A15 W3Si
functional: r2SCAN
polycrystalline Poisson's ratio ν (Hill average): 0.278
longitudinal acoustic velocity (polycrystalline average): 5.578 km s⁻¹
polycrystalline transverse sound velocity: 3.094 km s⁻¹
Debye temperature Θ_D from the average sound velocity: 417.7 K

CsCo3O6 [C2/m], (100) facet, 9.4 Å film
functional: HISS
net magnetic moment μ: 0.20 μ_B/atom

hexagonal C40 titanium disilicide, (11-20) facet, 3.9 Å film
functional: vdW-DF2
remark: doubtful: it includes the strain energy of another functional's geometry
surface energy per unit area: 1.39 J m⁻²

Nb2AlC MAX phase [P63/mmc]
functional: r²SCAN+D3(BJ)-ATM+SOC
average DOS within approximately ±0.4 eV of the Fermi level: 0.340 states/eV per atom

TaRuRhGe [I-4m2]
functional: HSE12s+SOC
average DOS within approximately ±0.2 eV of the Fermi level: 0.101 states/eV per atom

HfW11Mo9C21 [P31m]
functional: r²SCAN+SOC
average DOS within approximately ±0.4 eV of the Fermi level: 0.229 states/eV per atom

FeB-type titanium monoboride
functional: HSE06
remark: doubtful: it includes the strain energy of another functional's geometry
heat of formation: -0.93 eV atom⁻¹
experiment: formation enthalpy = -160.25 kJ/mol (298 K)

CdHg2Zn2Se5 [I-4m2], (100) facet, 6.3 Å film
functional: r²SCAN+D4
IP: 5.57 eV

Hf4ZrS9Se [P3m1], neutral S-on-Hf antisite (site 2 of 4), 45-atom cell, from the pure elements
functional: r²SCAN+D3(BJ)-ATM+SOC
remark: doubtful: it includes the strain energy of another functional's geometry
ΔE_f: 6.15 eV

NiV2Se4 [P-1]
functional: AM05
remark: doubtful: the average over energy may be far from the value at the Fermi level itself, and can even change the other way
average DOS within approximately ±0.4 eV of the Fermi level: 0.809 states/eV per atom

BaSr3Ir2O8 [Amm2]
functional: r2SCAN
average DOS within approximately ±0.4 eV of the Fermi level: 0.442 states/eV per atom

Ni6Co2CuIn6 [R-3]
functional: PET-OMat-S (machine-learned potential)
atomic volume: 16.1 Å^3/atom

SrMn2F6 [P-31m]
functional: HSE06
unit-cell edge length a: 5.567 Å
c lattice constant: 5.171 Å
crystallographic density D_x: 3.727 g cm⁻³
mean nearest-neighbor separation: 2.160 Å
minimum nearest-neighbour distance: 2.123 Å

HfZrTi6Ge4 [Amm2]
functional: PET-OMAD-S (machine-learned potential)
polycrystalline transverse sound velocity: 2.841 km s⁻¹
Debye temperature Θ_D from the average sound velocity: 370.0 K

1T-tantalum disulfide [P-3m1], point defect Pb_Ta, 5.56% Pb
functional: r²SCAN+D3(BJ)
remark: doubtful: the cells may differ in a second way, such as a distortion that only some of them made, so their differences needn't come from the stated change
average DOS within approximately ±0.4 eV of the Fermi level: 0.367 states/eV per atom

PdAu4In, (100) film, about 9 Å thick (on the ordered crystal's own axes), with Cu for the outermost Au
functional: r2SCAN
vacuum work function: 4.53 eV